Simulation summary

r2SCAN shifted to the HSE06 gap gives monoclinic O5PaPbV (space group C2/c, no. 15) a principal index of refraction at λ = 589 nm with vibration direction 32° from c of 2.29, a nb(589 nm) of 2.38 and a refractive index at 589 nm in a direction 56° from the a axis of 2.46.